Calculated properties

Zn2HfSnO6 (space group R3), -1.5% uniaxial strain along [0001]
functional: SevenNet-l3i5 (machine-learned potential)
volume: 11.7 Å³ per atom

BaSrZr2O6 (barium strontium zirconium oxide) (space group No. 38), +1.2% uniaxial deformation along [001]
functional: GGA-PBEsol
longest distance from Zr to its first shell of neighbours: 2.128 Å
mean transverse strain: -0.312 %

intermetallic TaRu2Ag (space group No. 225), pressure: 5 GPa
functional: GGA-PBE
calculated band gap: 0.00 eV

alpha-cristobalite SiO2 (space group No. 92), pressure: 1.5 GPa
functional: GGA-PBEsol
calculated band gap: 5.65 eV
expt.: SiO2 (quartz, P3121) at ambient pressure: band gap 9.0 eV (approximate)

ReMnPt4Ga2 (space group R-3m)
functional: PET-OMat-S (machine-learned potential)
lowest optical phonon at the zone centre (negative if imaginary): 33.26 cm⁻¹

Ta5SiC6 (space group P31m)
functional: r2SCAN meta-GGA
volume: 12.6 Å³ per atom

orthorhombic TaLaO4
functional: GGA-PBE
remark: doubtful
mean electron mass: 2.07 electron masses

intermetallic Pt2CuAl6 (space group No. 139), biaxially strained by +1.5% in the (001) plane, cell otherwise fixed
functional: r²SCAN+SOC
density of states within about 0.2 eV of the Fermi level: 0.354 states/eV per atom
energy relative to the unstrained cell: 6.429 meV/atom
mean in-plane stress, positive in tension: 3.928 GPa

SnGe (tin germanide) (space group No. 119)
functional: r2SCAN meta-GGA
density of states within about 0.2 eV of the Fermi level: 0.395 states/eV per atom
mean Fermi velocity: 13.12 10⁵ m/s

SnZnO2 (tin zinc oxide) (space group No. 99)
functional: DFT-LDA
calculated smallest direct gap: 1.783 eV

CuPt-ordered GaInSb2 (space group No. 160), +1% uniaxial deformation along [11-20]
functional: GGA-PBEsol
mean transverse strain: -0.281 %

VSi2C2Sn (space group No. 156)
functional: MACE-MPA-0 (machine-learned potential)
volume: 14.8 Å³ per atom

Sc4InAl3N8 (space group C2/m)
functional: GGA-PBE
remark: without LO-TO splitting
top optical phonon: 680 cm⁻¹

InAlN2 (indium aluminum nitride) (space group No. 156)
functional: SevenNet-0 (machine-learned potential)
energy of formation: -0.58 eV per atom

intermetallic Fe3Co2Ni7 (space group No. 115), biaxially strained by +2.4% in the (001) plane, cell otherwise fixed
functional: PW91
density of states within about 0.4 eV of the Fermi level: 0.764 states/eV per atom
spin polarisation near the Fermi level: -56.40 %
largest spin moment on one atom: 2.915 μB

wurtzite InAs (space group No. 186)
functional: GGA-PBEsol
remark: doubtful
density: 5.579 g/cm³
expt.: InAs (F-43m): density 5.7 g/cm³

RuPtIr4Si6 (ruthenium platinum iridium silicide) (space group No. 121)
functional: GGA-PBE
remark: doubtful: it includes the strain energy of another functional's geometry
energy of formation: -0.29 eV per atom

Bi4O4TeSe (space group No. 65)
functional: MS2
remark: doubtful: it includes the strain energy of another functional's geometry
energy of formation: -1.03 eV per atom

hcp Si
functional: rev-vdW-DF2
density: 3.170 g/cm³
mean distance to the nearest neighbour: 2.711 Å
lattice constant a: 2.711 Å
lattice constant c: 4.624 Å
shortest distance from Si to another atom: 2.711 Å
expt.: Si (Si-IV (2H, hexagonal diamond, lonsdaleite), P63/mmc): c = 6.34 Å (film, epitaxial on wurtzite GaP, X-ray diffraction); Si (diamond cubic, Fd-3m): density 2.34 g/cm³ (293 K)

TiMoSe4 (space group P-3m1), on the lattice of WMoSe4
functional: vdW-DF-C09
density of states within about 0.4 eV of the Fermi level: 0.305 states/eV per atom

Ga4AsSb3 (space group No. 65), with the lattice vectors of In4AsSb3
functional: GGA-PBE
remark: doubtful: the cell isn't fully relaxed
density of states within about 0.2 eV of the Fermi level: 0.568 states/eV per atom

Ge3Si (space group No. 187), +2% uniaxial deformation along [0001]
functional: rev-vdW-DF2
remark: doubtful: the gap is so narrow that the bands may be crossed or inverted
calculated smallest direct gap: 0.241 eV

In2GaAlO6 (indium gallium aluminum oxide) (space group No. 8)
functional: GGA-PBEsol
shortest distance from O to its first shell of neighbours: 1.861 Å
longest distance from O to its first shell of neighbours: 2.367 Å

MoWO6 (space group Amm2), -0.8% biaxial strain in the (001) plane
functional: PET-OMat-S (machine-learned potential)
volume: 14.2 Å³ per atom